DFT results

- Nd2HgO4 (space group C2/m), (311) surface, ending in 0.5 O (out of NdO) over half a plane of Hg, O, NdO0.5 (out of NdO) and NdO, from the bulk band edges: r2SCAN (remark: 4f levels left out) ionization potential 5.8 eV
- monoclinic antimony(III) sulfide (space group C2/m, #12), point defect Al_Sb, site 4i at 0.25 0 0.68: HSE06 (remark: further charges may be stable) (0/2-) level relative to the valence band maximum 1.23 eV, (0/2-) level's depth below the conduction band minimum 0.53 eV
- CdPd3O4 (space group Pm-3n), (100) surface, ending in half a plane of CdPd2 over PdO4: r2SCAN direction-averaged surface stress (tensile positive) 1.0 N/m
- Al2Mo3O12 (space group Pbcn), (100) surface, ending in O over O and MoO: r2SCAN outward shift δz of outer O atoms with respect to mid-slab -0.07 Å
- trigonal PtLi2Br6 (space group P-31m, #162): r2SCAN+rVV10 monolayer E_vac − E_VBM 7.46 eV, 1L electron affinity 5.16 eV, vertical distance between the top and bottom atoms of a layer 2.90 Å, monolayer strain on release from the crystal 0.3 %, bulk interlayer spacing 6.27 Å, shortest distance between atoms in adjacent layers 3.93 Å
- rhombohedral scandium carbodiimide (space group R-3c, #167), point defect Zr_Sc: HSE06 (remark: further charges may be stable) (+/-) level relative to the valence band maximum 3.80 eV, (+/-) level's depth below the conduction band minimum 0.86 eV, (-/2-) level relative to the valence band maximum 4.50 eV, (-/2-) level's depth below the conduction band minimum 0.16 eV
- CaTe2O5 (space group P21/c), interstitial Ca: HSE06 (remark: further charges may be stable) (2+/0) level relative to the valence band maximum 3.59 eV, (2+/0) level's depth below the conduction band minimum 1.13 eV
- monoclinic Nb2MnSe4(20-1) surface (space group C2/m, #12), outermost layer Se, subsurface Se and Nb: r2SCAN site-projected magnetic moment of the outermost Mn atoms 4.29 μ_B